DFT results

* AgCrTe2 (Cm, No. 8): r2SCAN meta-GGA (remark: not the ground state) largest spin moment on one atom 3.249 μB
* GeMn2F6 (P-31m, No. 162): DFT (PBEsol) largest spin moment on one atom 4.538 μB
* CoSi4O10 (P4/ncc, No. 130): rVV10 largest spin moment on one atom 1.912 μB
* fergusonite GdNbO4: PBE0 largest spin moment on one atom 6.939 μB
* Au2Co2TeO6 (C2/m, No. 12), +4.5% biaxial strain in the (010) plane, other dimensions held: r2SCAN meta-GGA largest spin moment on one atom 2.683 μB, mean in-plane stress, positive in tension 9.620 GPa
* MgMnTeO6 (P312, No. 149), at 2 GPa: mTASK (remark: not the ground state) largest spin moment on one atom 3.110 μB
* Ti3VS3Se5 (P3m1, No. 156), -1.5% uniaxial strain along [1-100]: HSE06+D3(BJ) largest spin moment on one atom 1.246 μB
* MnTiVSe4 (Cm, No. 8), spins up-down-up-down: r2SCAN meta-GGA largest spin moment on one atom 4.320 μB
* BaFeCoO6 (P312), at 1.5 GPa: r²SCAN-L largest spin moment on one atom 2.055 μB
* TlNiGaF6 (P312, No. 149): TPSS largest spin moment on one atom 1.705 μB
* SrCu2NiF8 (P2/m, No. 10): HSE06 hybrid DFT (remark: not the ground state) largest spin moment on one atom 1.809 μB
* La4MnPdN4 (Cmmm, No. 65): HSE03 largest spin moment on one atom 3.857 μB